Calculated properties

formula	symmetry	system	functional	result
FeAg₃C₆N₆	P3̄1m	P dopant on a C site (P_{C}), 1-in-12 replacement	PBEsol	lattice constant a 6.705 Å; lattice constant c 7.417 Å; mean distance from the doped site to its nearest neighbour 1.484 Å; change in volume per atom 0.788 %
Hf₂ZrRhAu₂Al₃	Amm2	Sc dopant on a Zr site (Sc_{Zr}), 1-in-4 replacement	r2SCAN	lattice constant a 4.113 Å; lattice constant b 11.63 Å; lattice constant c 6.699 Å; mean distance from the doped site to its 11 nearest neighbours 3.021 Å; change in volume per atom -0.059 %
MnFe₃N₄	I4̄2m	-	r2SCAN	lattice constant a 4.197 Å; lattice constant c 8.434 Å
ordered W₀.₂₅Mo₀.₇₅S₀.₇₅Se₁.₂₅	Pm	-	r2SCAN+D3(BJ)	lattice constant a 5.626 Å; lattice constant b 3.251 Å; lattice constant c 12.84 Å